2H-CrS2 in P63/mmc, neutral Cr vacancy, 24-atom cell | DD-RSH-CAM (remark: doubtful: the moment doesn't fit the electron count, so bands are partly filled on this k-mesh) | calculated E_gap (HOMO-LUMO) 0.000 eV | total magnetic moment per cell 3.5 Bohr magnetons | highest spin magnetic moment among all atomic sites 2.907 Bohr magnetons
delafossite LaCuO2 in R-3m, Mo substituting for La, 1 in 13 | HSE06 | calculated E_gap (HOMO-LUMO) 2.289 eV | total magnetic moment per cell 3 Bohr magnetons